Calculated properties

We ran DFT (PBEsol) on an added oxygen atom in amorphous VN (begun with parallel moments, in one cell, at the most stable site, with nearby atoms V 1.94, V 1.99, V 2.07, V 2.29 Å away) (remark: a most stable site has a host atom moved to another place, and a lower one may have been missed; a learned potential made the glass) and found that its lowest of the three local vibrational mode (LVM) frequencies of O in the frozen host is 370 cm-1, its middle of the three O normal-mode frequencies in a rigid host is 410 cm-1 and its highest of the three local vibrational mode (LVM) frequencies of O in the frozen host is 484 cm-1. When layered hexagonal AlN alloyed with Zn and Hf (8.33% and 8.33% of the cation sublattice, respectively), flat layers imposed (film constrained in plane to the (0001) net of the wurtzite phase, equibiaxial strain +3%, alloy modeled by one Al40Zn4Hf4N48 SQS) is calculated with DFT (r2SCAN) (remark: not checked against measurements), the a-axis lattice constant is 3.261 Å and the unit-cell dimension along the c axis is 4.377 Å.